crystal, space group, case, method, calculated band gap [eV]
Cu₂Mg₅Cd₃I₁₈, "P321, trigonal", -, r2SCAN+rVV10, 1.4
BiTa₃O₁₀, "Pmm2, orthorhombic", -, r2SCANh, 0.8
Li₂GeSe₃, "Imm2, orthorhombic", -, DD-r2SCANH with spin-orbit coupling, 2.0
Na₂SrO, "P4/nmm, tetragonal", no spin, r²SCAN, 0.0
SrGe₂O₅, "Cmce, orthorhombic", -, r²SCAN, 3.0
BaSnGe, "P2₁2₁2₁, orthorhombic", -, HSE06, 0.5
LiSn2N3, Cmc21, -, HSE06, 2.0
W₃N₂, "R-3m, rhombohedral", -, r²SCAN, 0.0
Cs₃SrSiS₄Br, "P2₁/c, monoclinic", -, r²SCAN, 3.5
Tl₂BiInS₄, "R-3m, rhombohedral", -, HSE06, 1.0
gamma-Li₂BeSiO₄, -, -, HSE06, 7.7
Lu₂CrO₆, "P4₂/nnm, tetragonal", -, HSE06, 3.5
AlTi₂AsO₈, "I-42d, tetragonal", -, HSE06, 4.0
CuAl₄Sb₃Te₂, "I-4m2, tetragonal", -, HSE06, 1.6
Gd3Au5O12, C2/c, -, HSE06, 2.4
MnP-type VS, -, no spin, r²SCAN, 0.0